Calculated properties

At the transition-state theory on optB88-vdW//r2SCAN+rVV10 level, Mo(CO)6 adsorbed on a full inhibitor layer of 1-octanethiol (bound by OctSH → C8H17S* + ½ H2; 6.1 per nm²) on bare W(110) (1.48 nm² cell) (remark: not checked against measurements; with estimated vibrations) shows a 150 °C rate constant for desorption as the intact molecule, as log10(k/s⁻¹) of 12.8.
At the transition-state theory on ωB97M-V//r2SCAN+rVV10 level, tetrakis(dimethylamido)hafnium adsorbed on a full inhibitor layer of 1-octanethiol (bound by OctSH + OH* → C8H17S* + H2O; 4.2 per nm²) on amorphous HfO2 with 6.7 OH per nm² (1.19 nm² cell) (remark: not checked against measurements; one patch of a glass that a learned potential made; with estimated vibrations) shows a 150 °C rate constant for desorption as the intact molecule, as log10(k/s⁻¹) of 11.3 and a 250 °C rate constant for desorption as the intact molecule, as log10(k/s⁻¹) of 12.8.
According to transition-state theory on HSE06-D3(BJ)//r2SCAN+rVV10, tricarbonyl(trimethylenemethane)ruthenium adsorbed on a full inhibitor layer of octylphosphonic acid (bound by OctPO3H2 + OH* → PC8H18O3* + H2O; 4.1 per nm²), less one molecule per cell, on amorphous SiO2 with 4.1 OH per nm² (1.45 nm² cell) (remark: not checked against measurements; one patch of a glass that a learned potential made; the reference layer relaxed to a lower form; the slab has a lower form; with estimated vibrations) has a 150 °C rate constant for desorption as the intact molecule, as log10(k/s⁻¹) of 12.4.
At the transition-state theory on HSE06-D3(BJ)//r2SCAN+rVV10 level, H2 adsorbed on a-Ta2O5 with 4.7 OH nm⁻², bearing O-Ru(C5H5)(CO)2* from O-H* + CpRu(CO)2Et → O-Ru(C5H5)(CO)2* + C2H6 (1.27 nm² supercell) (remark: not checked against measurements; one patch of a glass that a learned potential made; the slab has a lower form) shows a 150 °C rate constant for desorption as the intact molecule, as log10(k/s⁻¹) of 12.9, a 250 °C rate constant for desorption as the intact molecule, as log10(k/s⁻¹) of 13.0, a 350 °C rate constant for desorption as the intact molecule, as log10(k/s⁻¹) of 12.9 and a 450 °C rate constant for desorption as the intact molecule, as log10(k/s⁻¹) of 12.9.
At the transition-state theory on rev-vdW-DF2//r2SCAN+rVV10 level, HfCl4 adsorbed on a full inhibitor layer of phenol (bound by phenol → C6H5O* + ½ H2; 4.7 per nm²), less one molecule per cell, on clean copper (111) surface (1.48 nm² supercell) (remark: not checked against measurements; the inhibitors move aside, over an unknown barrier; with estimated vibrations) shows a 150 °C rate constant for desorption as the intact molecule, as log10(k/s⁻¹) of 12.3.
At the transition-state theory on ωB97M-V//r2SCAN+rVV10 level, tetrakis(dimethylamido)hafnium adsorbed on a full inhibitor layer of octylphosphonic acid (bound by OctPO3H2 + NH2* → PC8H18O3* + NH3; 4.3 per nm²), less one molecule per cell, on amorphous Si3N4 film surface with NH2 and NH site densities of 4.3 and 4.3 nm⁻², respectively (1.16 nm² supercell) (remark: not checked against measurements; one patch of a glass that a learned potential made; the reference layer relaxed to a lower form; the slab has a lower form; with estimated vibrations) shows a 150 °C rate constant for desorption as the intact molecule, as log10(k/s⁻¹) of 11.3 and a 250 °C rate constant for desorption as the intact molecule, as log10(k/s⁻¹) of 12.9.
At the transition-state theory on optB88-vdW//r2SCAN+rVV10 level, tricarbonyl(trimethylenemethane)ruthenium adsorbed on TiN(111) surface with 1 ML of NH at the lattice positions of the next N layer (0.93 nm² supercell) (remark: not checked against measurements) shows a 150 °C rate constant for desorption as the intact molecule, as log10(k/s⁻¹) of 11.4 and a 250 °C rate constant for desorption as the intact molecule, as log10(k/s⁻¹) of 12.4.
At the transition-state theory on HSE06-D3(BJ)//r2SCAN+rVV10 level, HfCl4 adsorbed on a full inhibitor layer of butanethiol (bound by BuSH + OH* → C4H9S* + H2O; 5.8 per nm²) on hydroxylated hexagonal La2O3(0001) (10.0 OH/nm²) (1.20 nm² supercell) (remark: not checked against measurements; the slab has a lower form; the surface has many forms, and lower ones may exist; with estimated vibrations) shows a 150 °C rate constant for desorption as the intact molecule, as log10(k/s⁻¹) of 12.8.
According to transition-state theory on optB88-vdW//r2SCAN+rVV10, H2 adsorbed on a full inhibitor layer of acetic acid (bound by AcOH + OH* → C2H3O2* + H2O; 4.1 per nm²) on amorphous MoO3 with 4.1 OH per nm² (a model of molybdenum's native oxide) (1.46 nm² cell) (remark: r2SCAN+rVV10 missed its lab check on layers' densities and losses; one patch of a glass that a learned potential made; the reference surface relaxed to a lower form) has a 150 °C rate constant for desorption as the intact molecule, as log10(k/s⁻¹) of 12.7, a 250 °C rate constant for desorption as the intact molecule, as log10(k/s⁻¹) of 12.7, a 350 °C rate constant for desorption as the intact molecule, as log10(k/s⁻¹) of 12.7 and a 450 °C rate constant for desorption as the intact molecule, as log10(k/s⁻¹) of 12.6.
At the transition-state theory on HSE06-D3(BJ)//r2SCAN+rVV10 level, (tert-butyl)phosphine adsorbed on Ge(100)-(2×1), with one H on each dimer atom (1.28 nm² cell) (remark: not checked against measurements) shows a 150 °C rate constant for desorption as the intact molecule, as log10(k/s⁻¹) of 11.8 and a 250 °C rate constant for desorption as the intact molecule, as log10(k/s⁻¹) of 12.6.
At the transition-state theory on HSE06-D3(BJ)//r2SCAN+rVV10 level, H2 adsorbed on Si(100)-(2×1), with one H on each dimer atom, carrying the product of Si-H* + Ru(tmm)(CO)3 → Si-Ru(CO)3(tmm·H)* (1.18 nm² supercell) (remark: not checked against measurements; the precursor's own reaction is doubtful) shows a 150 °C rate constant for desorption as the intact molecule, as log10(k/s⁻¹) of 12.3, a 250 °C rate constant for desorption as the intact molecule, as log10(k/s⁻¹) of 12.2, a 350 °C rate constant for desorption as the intact molecule, as log10(k/s⁻¹) of 12.1 and a 450 °C rate constant for desorption as the intact molecule, as log10(k/s⁻¹) of 12.0.
At the transition-state theory on r2SCAN+rVV10 level, tetrakis(ethylmethylamido)hafnium adsorbed on 4H-SiC(0001), with one H on each top Si atom (1.56 nm² cell) (remark: not checked against measurements; on the hexagonally stacked one of this polytype's two terraces) shows a 150 °C rate constant for desorption as the intact molecule, as log10(k/s⁻¹) of 12.4.
At the transition-state theory on r2SCAN+rVV10 level, H2 adsorbed on a full inhibitor layer of acetylacetone (enol) (bound by Hacac → C5H7O2* + ½ H2; 2.7 per nm²) on clean cobalt (0001) surface (1.47 nm² supercell) (remark: this method missed its lab check on layers' densities and losses) shows a 450 °C rate constant for desorption as the intact molecule, as log10(k/s⁻¹) of 13.2.
At the transition-state theory on r2SCAN+rVV10 level, H2 adsorbed on a full inhibitor layer of HCOOH (bound by HCOOH → CHO2* + ½ H2; 7.2 per nm²) on clean molybdenum (110) surface (1.54 nm² supercell) (remark: this method missed its lab check on layers' densities and losses) shows a 350 °C rate constant for desorption as the intact molecule, as log10(k/s⁻¹) of 13.1 and a 450 °C rate constant for desorption as the intact molecule, as log10(k/s⁻¹) of 13.0.
At the transition-state theory on HSE06-D3(BJ)//r2SCAN+rVV10 level, (cyclopentadienyl)tris(dimethylamido)hafnium adsorbed on Si0.5Ge0.5(100)-(2×1), with one H on each dimer atom (1.22 nm² cell) (remark: not checked against measurements; one random arrangement of the alloy) shows a 150 °C rate constant for desorption as the intact molecule, as log10(k/s⁻¹) of 10.3, a 250 °C rate constant for desorption as the intact molecule, as log10(k/s⁻¹) of 12.0 and a 350 °C rate constant for desorption as the intact molecule, as log10(k/s⁻¹) of 13.1.
At the transition-state theory on optB88-vdW//r2SCAN+rVV10 level, H2 adsorbed on a full inhibitor layer of butylphosphonic acid (bound by BuPO3H2 + OH* → PC4H10O3* + H2O; 1.4 per nm²) on a-WO3 with 4.1 OH/nm² (W native oxide model) (1.46 nm² supercell) (remark: r2SCAN+rVV10 missed its lab check on layers' densities and losses; one patch of a glass that a learned potential made) shows a 150 °C rate constant for desorption as the intact molecule, as log10(k/s⁻¹) of 12.9, a 250 °C rate constant for desorption as the intact molecule, as log10(k/s⁻¹) of 13.0, a 350 °C rate constant for desorption as the intact molecule, as log10(k/s⁻¹) of 13.0 and a 450 °C rate constant for desorption as the intact molecule, as log10(k/s⁻¹) of 13.0.
At the transition-state theory on optB88-vdW//r2SCAN+rVV10 level, tetrakis(dimethylamido)hafnium adsorbed on a full inhibitor layer of (dimethylamino)trimethylsilane (bound by SiMe3(NMe2) + H* → SiC3H9* + C2H7N; 2.5 per nm²) on amorphous Si2N2O (1.7 NH2/nm², 3.4 OH/nm², 3.4 NH/nm²) (1.18 nm² supercell) (remark: not checked against measurements; one patch of a glass that a learned potential made; the slab has a lower form; with estimated vibrations) shows a 150 °C rate constant for desorption as the intact molecule, as log10(k/s⁻¹) of 9.3, a 250 °C rate constant for desorption as the intact molecule, as log10(k/s⁻¹) of 11.2 and a 350 °C rate constant for desorption as the intact molecule, as log10(k/s⁻¹) of 12.4.
At the transition-state theory on optB88-vdW//r2SCAN+rVV10 level, H2 adsorbed on a full inhibitor layer of ethanol (bound by EtOH → C2H5O* + H*; 5.1 per nm²) on clean C54-TiSi2(001) surface (1.57 nm² supercell) (remark: r2SCAN+rVV10 missed its lab check on layers' densities and losses; the reference surface relaxed to a lower form; the slab has a lower form) shows a 150 °C rate constant for desorption as the intact molecule, as log10(k/s⁻¹) of 11.4, a 250 °C rate constant for desorption as the intact molecule, as log10(k/s⁻¹) of 11.3, a 350 °C rate constant for desorption as the intact molecule, as log10(k/s⁻¹) of 11.3 and a 450 °C rate constant for desorption as the intact molecule, as log10(k/s⁻¹) of 11.2.
At the transition-state theory on optB88-vdW//r2SCAN+rVV10 level, (cyclopentadienyl)tris(dimethylamido)hafnium adsorbed on a full inhibitor layer of butyltrihydroxysilane (bound by Si(nBu)(OH)3 → SiC4H11O3* + ½ H2; 5.1 per nm²), less one molecule per cell, on clean ruthenium (0001) surface (1.57 nm² supercell) (remark: not checked against measurements; the reference layer relaxed to a lower form; with estimated vibrations) shows a 150 °C rate constant for desorption as the intact molecule, as log10(k/s⁻¹) of 9.2, a 250 °C rate constant for desorption as the intact molecule, as log10(k/s⁻¹) of 11.1 and a 350 °C rate constant for desorption as the intact molecule, as log10(k/s⁻¹) of 12.4.
At the transition-state theory on rev-vdW-DF2//r2SCAN+rVV10 level, bis(ethylcyclopentadienyl)ruthenium adsorbed on a full inhibitor layer of aniline (bound by aniline + OH* → C6H6N* + H2O; 4.9 per nm²), less one molecule per cell, on hydroxylated (0001) surface of wurtzite ZnO with 5.6 bridging OH groups per nm² (1.44 nm² supercell) (remark: not checked against measurements; the polar slab has an unscreened field; with estimated vibrations) shows a 150 °C rate constant for desorption as the intact molecule, as log10(k/s⁻¹) of 12.5.
According to transition-state theory on rev-vdW-DF2//r2SCAN+rVV10, tricarbonyl(trimethylenemethane)ruthenium adsorbed on a full inhibitor layer of aniline (bound by aniline → C6H6N* + H*; 3.6 per nm²) on bare Si-Co-Si-terminated CoSi2(111) surface (1.10 nm² supercell) (remark: not checked against measurements; with estimated vibrations) has a 150 °C rate constant for desorption as the intact molecule, as log10(k/s⁻¹) of 12.7.
According to transition-state theory on optB88-vdW//r2SCAN+rVV10, tetrakis(dimethylamido)hafnium adsorbed on a full inhibitor layer of bis(dimethylamino)dimethylsilane (bound by SiMe2(NMe2)2 + H* → SiC4H12N* + C2H7N; 2.8 per nm²) on native oxide of Co metal (wurtzite CoO(0001) model, 5.7 bridging OH groups per nm²) (1.40 nm² supercell) (remark: not checked against measurements; this method nearly closes the oxide's gap; with estimated vibrations) has a 150 °C rate constant for desorption as the intact molecule, as log10(k/s⁻¹) of 10.2, a 250 °C rate constant for desorption as the intact molecule, as log10(k/s⁻¹) of 11.9 and a 350 °C rate constant for desorption as the intact molecule, as log10(k/s⁻¹) of 13.1.